{"compound": "rhombohedral Zn2NCl", "space_group": "#160", "system": "two-dimensional structure, N = 3 layers", "method": "PBE+D3(BJ)", "remark": "doubtful: the k-mesh, or the interpolation on it, may be too coarse", "work function φ [eV]": 3.51}
{"compound": "monoclinic NbWSe4", "space_group": "#8", "system": "two-dimensional structure, N = 2 layers", "method": "vdW-DF-cx", "work function φ [eV]": 5.55}
{"compound": "hexagonal Pt2Si3(0001) surface", "space_group": "#194", "system": "film 6.1 angstroms in thickness", "method": "PBE", "work function φ [eV]": 4.25}
{"compound": "tetragonal TiAu2(001) surface", "space_group": "#139", "system": "film 4.2 angstroms in thickness", "method": "PBEsol", "work function φ [eV]": 4.99}
{"compound": "1T-titanium diselenide", "space_group": "#164", "system": "two-dimensional structure, N = 2 layers", "method": "rSCAN", "remark": "doubtful", "work function φ [eV]": 5.51}
{"compound": "Sn (tin)", "system": "(110)-oriented film, ~10 Å thick", "method": "LDA", "work function φ [eV]": 4.45}
{"compound": "orthorhombic IrSbS(100) surface", "space_group": "#31", "system": "film 5.8 angstroms in thickness", "method": "LDA", "work function φ [eV]": 5.11}
{"compound": "orthorhombic TaIrSi2(100) surface", "space_group": "#31", "system": "film 8.3 angstroms in thickness", "method": "PBE", "work function φ [eV]": 4.69}
{"compound": "TaSiAs", "space_group": "P4/nmm", "system": "(100) surface, 7.0 Å film", "method": "r2SCAN", "work function φ [eV]": 4.49}
{"compound": "CrB4", "space_group": "Immm", "system": "(110) surface, 7.3 Å film", "method": "PBEsol", "work function φ [eV]": 5.30}
{"compound": "GaSe (gallium selenide)", "system": "Zn_Ga center in a sheet, substituted fraction x = 1/18", "method": "PBEsol", "remark": "doubtful", "work function φ [eV]": 5.47}
{"compound": "Al2Ni", "space_group": "P-3m1", "system": "(11-20) surface, 5.6 Å film", "method": "PBE", "work function φ [eV]": 4.23}
{"compound": "KSnAs", "space_group": "P63mc", "system": "(10-10) surface, 14.2 Å film", "method": "rev-vdW-DF2", "remark": "doubtful: the cells may differ in a second way, such as a distortion that only some of them made, so their differences needn't come from the stated change", "work function φ [eV]": 3.57}
{"compound": "trigonal PtSb2 (platinum diantimonide)", "space_group": "#164", "system": "(10-10) surface plane, film 6.9 angstroms in thickness", "method": "r2SCAN", "work function φ [eV]": 4.63}
{"compound": "NiAs-type CrTe", "space_group": "P63/mmc", "system": "(10-10) surface, 10.5 Å film", "method": "r2SCAN", "work function φ [eV]": 4.60}
{"compound": "face-centered cubic titanium(001) surface", "system": "film 16.2 angstroms in thickness", "method": "r2SCAN", "work function φ [eV]": 4.09, "experiment": "Ti (P63/mmc): work function 4.33 eV (clean surface in vacuum)"}
{"compound": "RhGe (rhodium germanide)", "system": "(001)-oriented film, thickness ~10 Å, Si replacing the outermost Ge atoms", "method": "PBEsol+SOC", "work function φ [eV]": 4.67}
{"compound": "NbSiAs", "system": "(100)-oriented film, thickness ~10 Å, N replacing the outermost As atoms", "method": "PBE", "work function φ [eV]": 4.48}
{"compound": "orthorhombic NbW(100) surface", "space_group": "#65", "system": "film 8.1 angstroms in thickness", "method": "PBE", "work function φ [eV]": 3.87}
{"compound": "hexagonal Ag3In(11-20) surface", "space_group": "#187", "system": "film 7.7 angstroms in thickness", "method": "PBE", "work function φ [eV]": 4.05}
{"compound": "tetragonal LaNiBP(100) surface", "space_group": "#129", "system": "film 12.1 angstroms in thickness", "method": "PBE", "work function φ [eV]": 3.06}
{"compound": "monoclinic Ru2GaP(100) surface", "space_group": "#4", "system": "film 14.1 angstroms in thickness", "method": "r2SCAN", "work function φ [eV]": 4.62}
{"compound": "Ga3Te2Se", "system": "Sb substituting for Te (site 4 of 4) in a sheet, 1 in 12", "method": "LDA", "work function φ [eV]": 5.17}
{"compound": "ordered Hf0.5Zr0.5Si", "system": "(001)-oriented film, ~12 Å thick, indexed on the ordered crystal's axes, outermost Zr replaced by Ti", "method": "r2SCAN", "work function φ [eV]": 3.39}